Calculated properties

Al (aluminum) in Fm-3m, #225, pair of substitutional Ti and P atoms on the Al sublattice, 108-atom host supercell; PBEsol on rescaled r2SCAN geometries (remark: not checked against measurements; takes r2SCAN's k-mesh correction, which is too large for this functional; only an order of magnitude, with no vibrational entropy); log10 of the equilibrium association constant K = [XY]/([X][Y]) in dilute solution at 100 °C (pair and free-solute concentrations per host atom) 3.3; log10 of the equilibrium association constant K = [XY]/([X][Y]) in dilute solution at 400 °C (pair and free-solute concentrations per host atom) 2.5
Cu in Fm-3m, B-F pair (interstitial B and F on Cu's site), 108-site supercell; PBEsol on rescaled r2SCAN geometries (remark: not checked against measurements; the lone B has another site of nearly the same energy; the interaction reaches far, so further shells and periodic images may matter; only an order of magnitude, with no vibrational entropy); log10 of the equilibrium association constant K = [XY]/([X][Y]) in dilute solution at 100 °C (pair and free-solute concentrations per host atom) 14.2; log10 of the equilibrium association constant K = [XY]/([X][Y]) in dilute solution at 400 °C (pair and free-solute concentrations per host atom) 7.6